GaSb$_{0.8125}$As$_{0.1875}$–AlSb heterointerface grown on GaSb(001) by HSE06 + SOC -> CBM of AlSb relative to GaSb0.8125As0.1875 0.674 eV, VBM of GaSb0.8125As0.1875 relative to AlSb 0.411 eV, calculated energy gap of GaSb0.8125As0.1875 0.371 eV, calculated energy gap of AlSb 1.46 eV
Ba$_5$Sb$_4$(001) (Cmce)/BaSe(100) (Fm-3m), fit 2 by r2SCAN+rVV10 -> W$_{sep}$ 0.511 J/m^2, shortest interatomic distance across the interface 3.19 angstrom, interface dipole potential step ΔV -0.398 eV
BiGaO$_3$(001) (Pcca)/Si(110) (Fd-3m) by r2SCAN+rVV10 -> W$_{sep}$ 1.64 J/m^2, shortest interatomic distance across the interface 1.69 angstrom, interface dipole potential step ΔV -0.182 eV
SrRuO$_3$(010) (Pnma)/SrHfO$_3$(010) (Pnma) by r2SCAN+rVV10 -> shortest interatomic distance across the interface 1.95 angstrom, interface dipole potential step ΔV 2.52 eV
HgF$_2$(110) (Fm-3m)/BaTiO$_3$(100) (P4mm), fit 3 by r2SCAN+rVV10 -> W$_{sep}$ 1.45 J/m^2, shortest interatomic distance across the interface 1.93 angstrom, interface dipole potential step ΔV -0.106 eV
HfH$_2$(101) (I4/mmm)/Ag$_2$O$_3$(010) (Fdd2) by r2SCAN+rVV10 with HSE06 band edges (remark: this method failed a lab check: a barrier's change between two metals on one substrate) -> n-type Schottky barrier height 0.368 eV, p-type Schottky barrier height 1.33 eV
Si$_3$Ge(210) (P-4m2) [diamond structure (310)]/Ba$_3$MgNb$_2$O$_9$(01-11) (P-3m1) by r2SCAN+rVV10 -> W$_{sep}$ 1.45 J/m^2, shortest interatomic distance across the interface 1.68 angstrom, interface dipole potential step ΔV 1.17 eV
ScB$_2$(0001) (P6/mmm)/Sr$_2$B$_2$O$_5$(001) (P2$_1$/c), fit 3 by r2SCAN+rVV10 -> shortest interatomic distance across the interface 1.46 angstrom, interface dipole potential step ΔV 2.09 eV
Ba(110)/Ta$_2$C(01−12) (anti-CdI2 structure) by r2SCAN+rVV10 -> W$_{sep}$ 1.64 J/m^2, metal–substrate work of adhesion W$_a$ (not exceeding 2σ_metal) 0.798 J/m^2, Young's contact angle 0 degrees, interlayer distance at the interface 2.38 angstrom
Pm-3m FeNi3(100) on I4/mcm Ba3SiO5(001) by r2SCAN+rVV10 -> shortest interatomic distance across the interface 1.90 angstrom, interface dipole potential step ΔV 3.77 eV
Ga$_{0.6875}$Al$_{0.3125}$N–Ga$_{0.5625}$Al$_{0.4375}$N heterointerface grown on GaN(0001) by HSE06 + SOC (remark: this method failed a lab check: barrier for holes) -> VBM of Ga0.6875Al0.3125N relative to Ga0.5625Al0.4375N 0.0407 eV
Dy$_2$O$_3$(110) (Ia-3)/InGaAs$_2$(100) (P-4m2) [zincblende (110)], fit 2 by r2SCAN+rVV10 -> W$_{sep}$ 0.708 J/m^2, shortest interatomic distance across the interface 2.17 angstrom, interface dipole potential step ΔV -1.67 eV
cubic Cs2PtCl6(111) on a hexagonal InN(0001)A substrate by r2SCAN+rVV10 with HSE06 band edges -> VBM of Cs$_2$PtCl$_6$ relative to InN -0.288 eV, CBM of Cs$_2$PtCl$_6$ relative to InN 2.18 eV
V(110) contact to single-layer WS$_2$ by r2SCAN+rVV10 -> unrelaxed work of adhesion 1.90 J/m^2, equilibrium interlayer distance d$_{eq}$ 2.10 angstrom, work function Φ of the contact 4.94 eV, vacuum level (VL) shift due to the added sheet -0.337 eV
tetragonal K2PtCl4(100) on trigonal Ge2As2Te5(0001) by r2SCAN+rVV10 -> W$_{sep}$ 0.177 J/m^2, shortest interatomic distance across the interface 3.44 angstrom, interface dipole potential step ΔV -0.789 eV
Ti$_6$Ge$_5$(010) (Ibam)/YMg(110) (Pm-3m) by r2SCAN+rVV10 -> W$_{sep}$ 2.52 J/m^2, shortest interatomic distance across the interface 2.77 angstrom, contact potential difference 0.224 eV